Calculated properties

r2SCAN-D4/SMD//B3LYP-D4 with no outer waters run on the aqueous conversion of [CuO(H2O)4]⁺ (square pyramidal, triplet) to [Cu(OH)2(H2O)3]⁺ (square pyramidal, singlet), balanced by liquid water (remark: not checked against measurements) finished: standard Gibbs energy change at 25 °C = -43.4 kJ/mol
LC-ωPBE-D3(BJ)/SMD//B3LYP-D4 with no outer waters run on aqueous conversion of [GaF5]²⁻ (trigonal bipyramidal, singlet) to [GaF5(H2O)]²⁻ (octahedral, singlet), stoichiometry completed with H₂O(l) (remark: not checked against measurements) finished: standard Gibbs energy change at 25 °C = 17.6 kJ/mol
PBE0-D3(BJ)/SMD//B3LYP-D4 with no outer waters run on aqueous conversion of [As(HPO4)(OH)4]⁻ (trigonal bipyramidal, singlet, ligand bound by 1 phosphoryl O, protonated at phosphoryl O) to [AsO(H2PO4)(OH)3]⁻ (trigonal bipyramidal, singlet, ligand bound by 1 phosphoryl O, protonated at phosphoryl O ×2), balanced by liquid water; ligand, in any protonation state: phosphate (remark: not checked against measurements) finished: standard Gibbs energy change at 25 °C = 9.3 kJ/mol
r2SCAN-D4/SMD//B3LYP-D4 with no outer waters run on aqueous conversion of [Si(C4H3O6)(OH)3]²⁻ (trigonal bipyramidal, singlet, ligand bound by 1 alcohol O and 1 carboxyl O, protonated at alcohol O) to [Si(C4H3O6)(OH)3]²⁻ (tetrahedral, singlet, ligand bound by 1 alcohol O, protonated at alcohol O), ligand, in any protonation state: L-tartrate (remark: not checked against measurements) finished: standard Gibbs energy change at 25 °C = 6.6 kJ/mol
PBE0-D3(BJ)/SMD//B3LYP-D4 with no outer waters run on aqueous conversion of [Co(C5H7O2)(H2O)4]²⁺ (octahedral, quintet, ligand bound by 2 carbonyl O) to [Co(C5H7O2)(H2O)4]²⁺ (octahedral, singlet, ligand bound by 2 carbonyl O), ligand, in any protonation state: acetylacetonate (remark: not checked against measurements; a ligand is largely a radical, so the oxidation state is only formal) finished: standard Gibbs energy change at 25 °C = 37.7 kJ/mol
r2SCAN-D4/SMD//B3LYP-D4 with no outer waters run on aqueous conversion of [Cd(C3H4N2)(H2O)5]²⁺ (octahedral, singlet, ligand bound by 1 ring N, protonated at ring N) to [Cd(C3H4N2)(H2O)4]²⁺ (trigonal bipyramidal, singlet, ligand bound by 1 ring N, protonated at ring N), balanced by liquid water; ligand, in any protonation state: pyrazole (remark: not checked against measurements) finished: standard Gibbs energy change at 25 °C = 11.3 kJ/mol
ωB97M-V/SMD//B3LYP-D4 with no outer waters run on aqueous conversion of [In(HPO4)(H2O)5]⁺ (octahedral, singlet, ligand bound by 1 phosphoryl O, protonated at phosphoryl O) to [In(HPO4)(H2O)4]⁺ (octahedral, singlet, ligand bound by 2 phosphoryl O, protonated at phosphoryl O), balanced by liquid water; ligand, in any protonation state: phosphate (remark: not checked against measurements) finished: standard Gibbs energy change at 25 °C = 11.6 kJ/mol
ωB97M-V/SMD//B3LYP-D4 with 12 explicit outer waters and a learned potential's vibrations run on aqueous conversion of [Zr(C2H4NO2)2(OH)2(H2O)2] (dodecahedral, singlet, ligand bound by 2 amine N and 2 carboxyl O) to [Zr(C2H4NO2)2(OH)2(H2O)] (pentagonal bipyramidal, singlet, ligand bound by 2 amine N and 2 carboxyl O), balanced by liquid water; ligand, in any protonation state: glycinate (remark: not checked against measurements; unsure by about 10 kJ/mol) finished: standard Gibbs energy change at 25 °C = 12.0 kJ/mol
ωB97M-V/SMD//B3LYP-D4 with no outer waters run on aqueous conversion of [TiOCl2(H2O)3] (distorted octahedral, singlet) to [TiCl2(OH)2(H2O)2] (octahedral, singlet), stoichiometry completed with H₂O(l) (remark: not checked against measurements; a structure keeps a stray imaginary mode) finished: standard Gibbs energy change at 25 °C = -2.1 kJ/mol
LC-ωPBE-D3(BJ)/SMD//B3LYP-D4 with no outer waters run on aqueous conversion of [Sn(NH2OH)(OH)4(H2O)] (distorted octahedral, singlet, ligand bound by 1 amine N, protonated at O on N) to [Sn(NH2OH)(OH)4] (trigonal bipyramidal, singlet, ligand bound by 1 amine N, protonated at O on N), balanced by liquid water; ligand, in any protonation state: hydroxylamine (remark: not checked against measurements) finished: standard Gibbs energy change at 25 °C = 5.3 kJ/mol
LC-ωPBE-D3(BJ)/SMD//B3LYP-D4 with no outer waters run on aqueous conversion of [TiO(C2H6O7P2)(H2O)3] (distorted octahedral, singlet, ligand bound by 2 phosphoryl O, protonated at alcohol O and phosphoryl O ×2) to [Ti(C2H6O7P2)(OH)2(H2O)] (octahedral, singlet, ligand bound by 1 alcohol OH and 2 phosphoryl O, protonated at coordinated alcohol O and phosphoryl O ×2), balanced by liquid water; ligand, in any protonation state: 1-hydroxyethane-1,1-diphosphonate (remark: not checked against measurements) finished: standard Gibbs energy change at 25 °C = 11.1 kJ/mol
r2SCAN-D4/SMD//B3LYP-D4 with no outer waters run on aqueous conversion of [WO(C4H4O6)(OH)2(H2O)] (distorted octahedral, singlet, ligand bound by 1 alcohol O and 1 carboxyl O, protonated at alcohol O and carboxyl O) to [WO(C4H4O6)(OH)2] (octahedral, singlet, ligand bound by 1 alcohol O, 1 alcohol OH and 1 carboxyl O, protonated at carboxyl O and coordinated alcohol O), balanced by liquid water; ligand, in any protonation state: L-tartrate (remark: not checked against measurements) finished: standard Gibbs energy change at 25 °C = 9.4 kJ/mol
r2SCAN-D4/SMD//B3LYP-D4 with no outer waters run on aqueous conversion of [Cu(S2O3)(H2O)3]⁻ (roughly seesaw, singlet, ligand bound by 1 S) to [Cu(S2O3)(H2O)2]⁻ (T-shaped, singlet, ligand bound by 1 S), balanced by liquid water; ligand, in any protonation state: thiosulfate (remark: not checked against measurements) finished: standard Gibbs energy change at 25 °C = -1.8 kJ/mol
ωB97M-V/SMD//B3LYP-D4 with no outer waters run on the aqueous conversion of [La(H2PO4)(H2O)8]²⁺ (tricapped trigonal prismatic, singlet, ligand bound by 1 phosphoryl O, protonated at phosphoryl O ×2) to [La(H2PO4)(H2O)8]²⁺ (tricapped trigonal prismatic, singlet, ligand bound by 1 phosphoryl OH, protonated at coordinated phosphoryl O and phosphoryl O), ligand, in any protonation state: phosphate (remark: not checked against measurements) finished: standard Gibbs energy change at 25 °C = 15.1 kJ/mol
LC-ωPBE-D3(BJ)/SMD//B3LYP-D4 with no outer waters run on aqueous conversion of [Fe(C7H6N2)(OH)(H2O)4]²⁺ (octahedral, sextet, ligand bound by 1 ring N, protonated at ring N) to [Fe(C7H6N2)(OH)(H2O)3]²⁺ (trigonal bipyramidal, sextet, ligand bound by 1 ring N, protonated at ring N), balanced by liquid water; ligand, in any protonation state: benzimidazole (remark: not checked against measurements) finished: standard Gibbs energy change at 25 °C = 12.0 kJ/mol
PBE0-D3(BJ)/SMD//B3LYP-D4 with no outer waters run on aqueous conversion of [Ce(C6H5O2)(H2O)7]²⁺ (capped square antiprismatic, doublet, ligand bound by 1 phenolic O and 1 phenolic OH, protonated at coordinated phenolic O) to [Ce(C6H5O2)(H2O)6]²⁺ (square antiprismatic, doublet, ligand bound by 1 phenolic O and 1 phenolic OH, protonated at coordinated phenolic O), balanced by liquid water; ligand, in any protonation state: catecholate (remark: not checked against measurements) finished: standard Gibbs energy change at 25 °C = -9.4 kJ/mol
r2SCAN-D4/SMD//B3LYP-D4 with no outer waters run on the aqueous conversion of [Cr(C2H4NO2)(H2O)4]²⁺ (octahedral, quartet, ligand bound by 1 amine N and 1 carboxyl O) to [Cr(C2H5NO2)(OH)(H2O)4]²⁺ (octahedral, quartet, ligand bound by 1 carboxyl O, protonated at amine N), balanced by liquid water; ligand, in any protonation state: glycinate (remark: not checked against measurements) finished: standard Gibbs energy change at 25 °C = -2.5 kJ/mol
r2SCAN-D4/SMD//B3LYP-D4 with no outer waters run on aqueous conversion of [Cu(OH)2(H2O)3] (square pyramidal, doublet) to [Cu(OH)2(H2O)] (T-shaped, doublet), stoichiometry completed with H₂O(l) (remark: not checked against measurements) finished: standard Gibbs energy change at 25 °C = 18.4 kJ/mol
ωB97M-V/SMD//B3LYP-D4 with no outer waters run on aqueous conversion of [La(HO2)2(H2O)5]⁺ (distorted tricapped trigonal prismatic, singlet, ligand bound by 2 O and 2 OH, protonated at coordinated O ×2) to [La(HO2)2(H2O)4]⁺ (dodecahedral, singlet, ligand bound by 2 O and 2 OH, protonated at coordinated O ×2), balanced by liquid water; ligand, in any protonation state: peroxide (remark: not checked against measurements) finished: standard Gibbs energy change at 25 °C = -5.4 kJ/mol
ωB97M-V/SMD//B3LYP-D4 with no outer waters run on aqueous conversion of [Mn(C3H2O4)(H2O)4] (octahedral, sextet, ligand bound by 2 carboxyl O) to [Mn(C3H2O4)(H2O)3] (trigonal bipyramidal, sextet, ligand bound by 2 carboxyl O), balanced by liquid water; ligand, in any protonation state: malonate (remark: not checked against measurements) finished: standard Gibbs energy change at 25 °C = 8.7 kJ/mol
PBE0-D3(BJ)/SMD//B3LYP-D4 with no outer waters run on aqueous conversion of [Zn(OH)(H2O)5]⁺ (octahedral, singlet) to [Zn(OH)(H2O)3]⁺ (tetrahedral, singlet), stoichiometry completed with H₂O(l) (remark: not checked against measurements) finished: standard Gibbs energy change at 25 °C = -5.0 kJ/mol
ωB97M-V/SMD//B3LYP-D4 with no outer waters run on aqueous conversion of [YF5(H2O)]²⁻ (octahedral, singlet) to [YF5]²⁻ (trigonal bipyramidal, singlet), stoichiometry completed with H₂O(l) (remark: not checked against measurements) finished: standard Gibbs energy change at 25 °C = 5.5 kJ/mol
r2SCAN-D4/SMD//B3LYP-D4 with no outer waters run on aqueous-phase transformation of octahedral [Hf(OH)5(H2O)]⁻ (S = 0) into trigonal bipyramidal [Hf(OH)5]⁻ (S = 0), stoichiometry completed with H₂O(l) (remark: not checked against measurements) finished: standard Gibbs energy change at 25 °C = 4.3 kJ/mol
r2SCAN-D4/SMD//B3LYP-D4 with no outer waters run on aqueous conversion of [In(HO2)(OH)(H2O)4]⁺ (octahedral, singlet, ligand bound by 1 O, protonated at O) to [In(HO2)(OH)(H2O)3]⁺ (trigonal bipyramidal, singlet, ligand bound by 1 O, protonated at O), balanced by liquid water; ligand, in any protonation state: peroxide (remark: not checked against measurements) finished: standard Gibbs energy change at 25 °C = 19.6 kJ/mol
ωB97M-V/SMD//B3LYP-D4 with 12 explicit outer waters and a learned potential's vibrations run on aqueous conversion of [CuF(H2O)3] (tetrahedral, singlet) to [CuF(H2O)2] (T-shaped, singlet), stoichiometry completed with H₂O(l) (remark: not checked against measurements; unsure by about 10 kJ/mol) finished: standard Gibbs energy change at 25 °C = 10.0 kJ/mol
LC-ωPBE-D3(BJ)/SMD//B3LYP-D4 with no outer waters run on the aqueous conversion of [Bi(NH3)5(H2O)2]³⁺ (distorted pentagonal bipyramidal, singlet) to [Bi(NH3)5(H2O)]³⁺ (octahedral, singlet), balanced by liquid water (remark: not checked against measurements) finished: standard Gibbs energy change at 25 °C = -8.5 kJ/mol
PBE0-D3(BJ)/SMD//B3LYP-D4 with no outer waters run on aqueous conversion of [CoCl2(H2O)4] (octahedral, quartet) to [CoCl2(H2O)2] (tetrahedral, quartet), stoichiometry completed with H₂O(l) (remark: not checked against measurements) finished: standard Gibbs energy change at 25 °C = -9.2 kJ/mol
r2SCAN-D4/SMD//B3LYP-D4 with no outer waters run on reaction [ZnBr(H2O)5]⁺ (octahedral, singlet) → [ZnBr(H2O)4]⁺ (trigonal bipyramidal, singlet) in water, stoichiometry completed with H₂O(l) (remark: not checked against measurements) finished: standard Gibbs energy change at 25 °C = 0.1 kJ/mol
PBE0-D3(BJ)/SMD//B3LYP-D4 with no outer waters run on aqueous conversion of [Cu(SO4)(H2O)3]⁻ (roughly tetrahedral, singlet, ligand bound by 1 sulfuryl O) to [Cu(SO4)(H2O)]⁻ (linear, singlet, ligand bound by 1 sulfuryl O), balanced by liquid water; ligand, in any protonation state: sulfate (remark: not checked against measurements) finished: standard Gibbs energy change at 25 °C = -5.2 kJ/mol
r2SCAN-D4/SMD//B3LYP-D4 with no outer waters run on aqueous conversion of [Al(HCO3)(OH)(H2O)4]⁺ (octahedral, singlet, ligand bound by 1 O, protonated at O) to [Al(HCO3)(OH)(H2O)3]⁺ (trigonal bipyramidal, singlet, ligand bound by 1 O, protonated at O), balanced by liquid water; ligand, in any protonation state: carbonate (remark: not checked against measurements) finished: standard Gibbs energy change at 25 °C = 18.8 kJ/mol
PBE0-D3(BJ)/SMD//B3LYP-D4 with no outer waters run on aqueous conversion of [Zr(HPO4)(OH)2(H2O)3] (pentagonal bipyramidal, singlet, ligand bound by 2 phosphoryl O, protonated at phosphoryl O) to [Zr(HPO4)(OH)2(H2O)3] (octahedral, singlet, ligand bound by 1 phosphoryl O, protonated at phosphoryl O), ligand, in any protonation state: phosphate (remark: not checked against measurements) finished: standard Gibbs energy change at 25 °C = 1.9 kJ/mol
r2SCAN-D4/SMD//B3LYP-D4 with no outer waters run on aqueous conversion of [Cu(N2H4)(H2O)5]²⁺ (octahedral, doublet, ligand bound by 1 amine N) to [Cu(N2H4)(H2O)3]²⁺ (square planar, doublet, ligand bound by 1 amine N), balanced by liquid water; ligand, in any protonation state: hydrazine (remark: not checked against measurements) finished: standard Gibbs energy change at 25 °C = 21.3 kJ/mol